DFT results

- Ca3Cu2 in P4/mbm, Zn substituting for Cu, 1 in 12: LDA (remark: doubtful: it includes the strain energy of another functional's geometry) ΔE_sub -0.24 eV